First-principles data

At the MACE-MPA-0 (machine-learned potential) level, C2Hf2NTi (I4mm) (-1.5% uniaxial strain along [110]) shows a total energy per atom referenced to zero strain of 4.352 meV/atom and a σ (uniaxial, tension positive) of -8.192 GPa.